First-principles data

Within MACE-MPA-0 (machine-learned potential), Al8SiCN4S2 (space group Amm2) (-3% uniaxial strain along [100]) is found to have a mean atomic volume of 13.8 Å³/atom. Within r²SCANh, C2H3N (space group Cmc21) (at 3 GPa) is found to have a calculated band gap of 7.27 eV. Within rev-vdW-DF2, trigonal SnMo<sub>3</sub>S<sub>2</sub>Te<sub>6</sub> (space group No. 156) is found to have a N(E) within ~0.4 eV of E<sub>F</sub> of 0.283 states/eV per atom. trigonal V<sub>2</sub>ZrS<sub>4</sub>Te<sub>2</sub> (space group No. 164) was studied in rev-vdW-DF2, where its mean atomic volume equals 21.6 Å³/atom. Within HSE06 hybrid DFT, rhombohedral Hf<sub>2</sub>Al<sub>2</sub>NbN<sub>5</sub> (space group No. 166) is found to have a calculated band gap of 0.00 eV. Within GGA-PBEsol, cubic MgSn<sub>3</sub>N<sub>4</sub> (space group No. 221) is found to have an isotropic Poisson ratio (VRH) of 0.259, a speed of sound (longitudinal, polycrystalline) of 6.355 km s⁻¹, a transverse sound velocity v<sub>t</sub> of the polycrystalline aggregate of 3.624 km s⁻¹ and a Debye temperature (elastic) of 514.1 K. InGaAsSb (space group P4/mmm) was studied in GGA-PBEsol, where its enthalpy of formation equals 0.03 eV/atom. tetragonal AgAl<sub>2</sub>S<sub>4</sub> (space group No. 111) (+1% biaxial strain in the (001) plane) was studied in GGA-PBEsol, where its mean atomic volume equals 21.5 Å³/atom. cubic Rh<sub>7</sub>Cd (space group No. 225) was studied in N12, where its mean atomic volume equals 14.3 Å³/atom. W4Ni3 (space group P6/mmm) was studied in DFT-LDA, where its enthalpy of formation equals 0.03 eV/atom. monoclinic CaTiCl<sub>5</sub> (space group No. 15) was studied in GGA-PBEsol (remark: without LO-TO splitting), where its highest Γ-point phonon frequency equals 335 cm-1. rock salt YSe (+1.6% uniaxial strain along [001], other dimensions held) was studied in GGA-PBEsol, where its N(E) within ~0.2 eV of E<sub>F</sub> equals 0.497 states/eV per atom, its mean carrier speed at the Fermi energy equals 8.325 10⁵ m/s, its energy relative to the unstrained structure equals 3.362 meV/atom and its uniaxial stress (+ tensile, − compressive) equals 3.131 GPa. In3Ga2Sb5 (space group C2) was studied in DFT-LDA (remark: doubtful: it includes the strain energy of another functional's geometry), where its enthalpy of formation equals -0.09 eV/atom. Within GGA-PBEsol, tetragonal SrMoO<sub>4</sub> (space group No. 140) is found to have a conduction-band effective mass of 1.11 m0. tetragonal SrTa<sub>7</sub>O<sub>9</sub> (space group No. 123) was studied in MACE-MPA-0 (machine-learned potential), where its mean atomic volume equals 13.0 Å³/atom. Ti2TaNbCo4Al4 (space group Cm) was studied in r2SCAN meta-GGA, where its cell parameter a equals 5.857 Å, its b equals 8.507 Å, its unit-cell parameter c equals 6.794 Å, its ρ equals 7.165 g/cm3, its average nearest-neighbor distance equals 2.481 Å and its angle between the a and c axes of the conventional cell equals 102.4 deg.